Simulation summary

According to DFT-PBEsol, Ru2Ni3Al5 (Cmmm) has a lowest optical-branch frequency at the BZ center (negative for an imaginary mode) of 95.53 cm-1.
According to DFT-HSE06, the thallium copper zirconium sulfide Tl2Cu2ZrS4 (C2/m) has a shortest interatomic distance d_min of 2.308 angstrom.
According to MS0, an As dopant on a Sn site in Mg6GaSn intermetallic (P4/mmm) (on 1 of 8 sublattice sites) has an electronic DOS in a window of about ±0.4 eV centered on the Fermi energy of 0.363 states/eV per atom.
According to DFT-r2SCAN, a neutral vacant Pt site in Zr2VPt intermetallic (P4/mmm) (32-atom simulation cell) has an average outward displacement of the defect's nearest neighbors of -0.077 angstrom and a max. displacement of host atoms of 0.077 angstrom.